Calculated properties

Mo6NiRh (Pm-3) was studied in DFT (r2SCAN), where its volume equals 14.9 Å³ per atom. A 2D sheet of Cr$_{2}$PdTe$_{6}$ (P$\bar{3}$1m, No. 162) (1 layer) was studied in r2SCAN+rVV10, where its cleavage energy equals 0.42 J/m². Within HSEsol, the (100) surface of CaVAs$_{2}$O$_{8}$ (C2/m, No. 12) (4.0 Å film) is found to have a largest spin moment on one atom of 0.121 μB. Within MACE-MPA-0 (machine-learned potential), the (10$\bar{1}$1) surface of Fe$_{4}$Ni (R$\bar{3}$m, No. 166) (4.2 Å film) is found to have a surface energy of 2.15 J/m². A film with its surfaces parallel to the (110) planes of Cs$_{2}$NaScH$_{6}$ (about 9 Å thick, with I for the outermost H) was studied in DFT-PBEsol, where its height between the outermost atoms equals 11.15 Å and its distance from a replaced site to the nearest atom of the rest of the film equals 2.807 Å. A neutral Si-on-Ni antisite (next to 8 Ni and 4 Si) in Ni5Ga2Si (I4/mmm) (32-atom cell, from the pure elements) was studied in DFT (r2SCAN), where its formation energy equals -0.24 eV. Mg substituting for Ti (site 1 of 2) in Ti4CrAlC2 (P-6m2) (6.25% Mg) was studied in hybrid DFT (HSE06), where its density of states within about 0.4 eV of the Fermi level equals 0.355 states/eV per atom, its spin polarisation near the Fermi level equals 31.78 %, its net spin moment of the cell equals 15.39 μB and its largest spin moment on one atom equals 4.240 μB. Zn substituting for Al (next to 1 Al, 10 Fe and 3 Ga) in Fe7GaAl4 (P-3m1) (1 in 12) was studied in DFT-PBEsol, where its density of states within about 0.4 eV of the Fermi level equals 0.796 states/eV per atom, its spin polarisation near the Fermi level equals -28.74 %, its net spin moment of the cell equals 38.28 μB and its largest spin moment on one atom equals 2.191 μB. A V$_{\mathrm{Pd}}^{×}$ center (site 5 of 5) in Pd$_{12}$AgSn$_{3}$ (P4/mmm, No. 123) (32-atom cell) was studied in hybrid DFT (HSE06), where its density of states within about 0.4 eV of the Fermi level equals 0.438 states/eV per atom. The (11$\bar{2}$0) surface of Ti$_{3}$VCN$_{3}$ (R3m, No. 160) (4.4 Å film) was studied in r2SCAN+D3(BJ) (remark: doubtful: it includes the strain energy of another functional's geometry), where its surface energy equals 3.61 J/m². Within BEEF-vdW, the (10$\bar{1}$1) surface of Fe$_{7}$Pt$_{6}$ (R$\bar{3}$m, No. 166) (12.2 Å film) is found to have a magnetic moment of 1.67 μB per atom. Within vdW-DF2, the (0001) surface of La2Y3 (R-3m) (14.5 Å film) is found to have a work function of 2.50 eV. A 2D sheet of W$_{2}$Mo$_{3}$S$_{2}$Se$_{8}$ (Cm, No. 8) (1 layer) was studied in r2SCAN+D3(BJ), where its electron affinity equals 3.93 eV. A W$_{\mathrm{Ag}}$ center in γ-CuTi-type TiAg (1 in 16) was studied in hybrid DFT (HSE06), where its substitution energy equals 2.66 eV. Within DFT (r2SCAN), a Hg$_{\mathrm{Zn}}$ center (site 4 of 4) in Ir$_{3}$Zn$_{7}$ (P$\bar{1}$, No. 2) (1 in 21) is found to have a substitution energy of 1.05 eV. Within DFT (r2SCAN), CrPtNi$_{6}$ (Fmmm, No. 69) is found to have a density of states within about 0.4 eV of the Fermi level of 1.192 states/eV per atom, a spin polarisation near the Fermi level of -21.64 % and a largest spin moment on one atom of 3.001 μB. Within PET-OMAD-S (machine-learned potential), Mg$_{4}$Sn$_{3}$GeN$_{8}$ (P1, No. 1) is found to have a transverse speed of sound in a polycrystal of 3.654 km/s and an elastic Debye temperature of 510.9 K. Within r2SCAN+rVV10, Ge4 Ir1 Ni4 Pd1 Si2 (I4mm, no. 107) is found to have a formation energy of -0.17 eV per atom. Sc$_{3}$GeS$_{2}$ (Immm, No. 71) was studied in PET-OMat-S (machine-learned potential), where its lowest optical phonon at the zone centre (negative if imaginary) equals 125.0 cm⁻¹. Within r2SCAN+rVV10, the (101) surface of Ti$_{3}$FeIr$_{2}$ (P4/mmm, No. 123) (5.6 Å film) is found to have a work function of 3.86 eV. wolframite-type ScTaO$_{4}$ (P2/c, No. 13) was studied in HLE16, where its calculated widest gap near the Fermi level equals 3.751 eV and its calculated gap between filled and empty levels equals 3.751 eV. Within DFT (r2SCAN), a neutral Sb vacancy in AgSbSe3 (C2/m) (30-atom cell) is found to have a mean outward shift of the defect site's first shell of neighbours of 0.059 Å and a largest shift of a host atom of 0.207 Å. Within DFT (r2SCAN), a neutral Ge-on-Ag antisite in Pd6Ag2Ge (P-62m) (27-atom cell) is found to have a density of states within about 0.4 eV of the Fermi level of 0.416 states/eV per atom. ordered In$_{0.6}$Ga$_{0.4}$P (Imm2, No. 44) was studied in DFT (r2SCAN), where its calculated widest gap near the Fermi level equals 1.319 eV and its calculated gap between filled and empty levels equals 1.319 eV. The (100) surface of YCo4Sn2Ge4 (I-42m) (9.8 Å film) was studied in DFT (LDA), where its calculated band gap equals 0.00 eV. The (101) surface of Fe5Ir (P4/mmm) (10.7 Å film) was studied in r2SCAN+rVV10, where its surface energy equals 2.96 J/m². A V$_{\mathrm{Ti}}^{×}$ center (site 3 of 4) in ZrTi$_{4}$NbN$_{6}$ (P3m1, No. 156) (48-atom cell) was studied in DFT (r2SCAN), where its mean outward shift of the defect site's first shell of neighbours equals 0.083 Å. A V$_{\mathrm{O}}^{×}$ center (site 3 of 4) in Mn$_{3}$TeO$_{8}$ (P2, No. 3) (24-atom cell) was studied in HSEsol, where its net spin moment of the cell equals 22 μB and its largest spin moment on one atom equals 3.563 μB. A Cd$_{\mathrm{Tl}}$ center (9-fold site) in GdTl$_{9}$Te$_{6}$ (I4/m, No. 87) (1 in 18) was studied in DFT-PBEsol, where its lattice constant a equals 8.773 Å, its lattice constant c equals 13.00 Å, its mean distance from the doped site to its 9 nearest neighbours equals 3.336 Å and its change in volume per atom equals -0.405 %. The (101) surface of Sc$_{3}$RuPd$_{2}$ (P4/mmm, No. 123) (9.2 Å film) was studied in vdW-DF3-opt2, where its density of states within about 0.2 eV of the Fermi level equals 0.658 states/eV per atom. Ba$_{2}$PdTe (Imma, No. 74) was studied in hybrid DFT (HSE06), where its density equals 5.288 g/cm³, its mean distance to the nearest neighbour equals 3.382 Å, its lattice constant a equals 9.657 Å, its lattice constant b equals 13.67 Å, its lattice constant c equals 9.682 Å and its mean distance from Te to its 6 nearest neighbours equals 3.453 Å. A neutral Zn interstitial in Sr2Au6AgZn (C2/m) (30-atom cell, from the pure elements) was studied in PET-OMat-S (machine-learned potential), where its formation energy equals -0.37 eV.